PET-OMat-S+D3(BJ) (machine-learned potential) predicts that 2H-ScCuO₂ (+1% uniaxial strain parallel to [0001]) has a strain energy of 1.228 meV/atom and a stress along the uniaxial loading direction (positive for tension) of 3.095 GPa.
rVV10 predicts that GeZr₂S₃Se₃ [P3m1, #156] (biaxial ε∥ = +1.5%, (101̄0) plane) has a strain energy of 2.255 meV/atom and an average of the two in-plane principal stresses (tension taken as positive) of 1.004 GPa.
DFT-LDA gives LuScTe₂BrCl [Pmm2, #25] (biaxial ε∥ = -3%, (001) plane) a strain energy of 19.88 meV/atom and an average of the two in-plane principal stresses (tension taken as positive) of -3.652 GPa.
DFT (PBEsol) predicts that wurtzite MgSe [P63mc] (+1.5% uniaxial strain along [11-20]) has a strain energy of 0.709 meV/atom and a stress along the uniaxial loading direction (positive for tension) of 0.584 GPa.
BEEF-vdW predicts that BN [Fmm2, #42] ([001], [010] shear strain component = +5.4%) (remark: doubtful: it relaxed to a cell whose proportions differ from the given one's by over 8%) has a strain energy of -0.100 meV/atom and a shear stress τ of -0.055 GPa.
DFT-LDA predicts that Pb₂Cd₂S₃Te [Pm, #6] (+1.5% uniaxial strain parallel to [010]) has a strain energy of 0.747 meV/atom and a stress along the uniaxial loading direction (positive for tension) of 0.559 GPa.
DFT-LDA gives GaBP2 [P-4m2] (+2.4% biaxial strain in the (110) plane, other dimensions held) a strain energy of 15.32 meV/atom and an average of the two in-plane principal stresses (tension taken as positive) of 6.402 GPa.
DFT (PBEsol) predicts that Sc₂GaN₃ [Immm, #71] (biaxial ε∥ = +2.4%, (001) plane) has a strain energy of 16.82 meV/atom and an average of the two in-plane principal stresses (tension taken as positive) of 10.54 GPa.
DFT (PBEsol) predicts that Au₂AgIn₂Sn [P4̄m2, #115] (-2.25% (001) biaxial strain, out-of-plane dimension fixed) (remark: doubtful) has a strain energy of 12.47 meV/atom.
r2SCAN meta-GGA predicts that Ba2AgAuSb2 [Pc] (+1% uniaxial strain along [100], other dimensions held) has a strain energy of 0.692 meV/atom and a stress along the uniaxial loading direction (positive for tension) of 0.690 GPa.
PET-MAD-S 1.6 (machine-learned potential) predicts that Ti₄ZnInN₂ [P6̄m2, #187] (-3% strain along the [11̄00] axis, no transverse cell relaxation) has a strain energy of 10.40 meV/atom and a stress along the uniaxial loading direction (positive for tension) of -8.280 GPa.
MACE-MPA-0+D3(BJ) (machine-learned potential) predicts that Ge₃Ga₃Sb₃SeS₂ [P31m, #157] (-1% uniaxial strain parallel to [112̄0]) has a strain energy of 0.293 meV/atom and a stress along the uniaxial loading direction (positive for tension) of -0.354 GPa.
MACE-MPA-0 (machine-learned potential) gives Ru₂PtNi [Cmmm, #65] (biaxial ε∥ = +2.4%, (100) plane) a strain energy of 22.10 meV/atom and an average of the two in-plane principal stresses (tension taken as positive) of 10.30 GPa.
PET-MAD-S 1.6 (machine-learned potential) predicts that c-BP (+2% strain along the [110] axis, no transverse cell relaxation) has a strain energy of 5.671 meV/atom and a stress along the uniaxial loading direction (positive for tension) of 7.539 GPa.
PET-OMat-S (machine-learned potential) predicts that Sn2Ge3SiN8 [R3m] (+1.5% uniaxial strain along [0001], other dimensions held) has a strain energy of 2.929 meV/atom and a stress along the uniaxial loading direction (positive for tension) of 5.464 GPa.
r2SCAN meta-GGA gives CsSrCO₃F [P6̄m2, #187] (+1.5% (112̄0) biaxial strain, out-of-plane dimension fixed) a strain energy of 2.662 meV/atom and an average of the two in-plane principal stresses (tension taken as positive) of 1.549 GPa.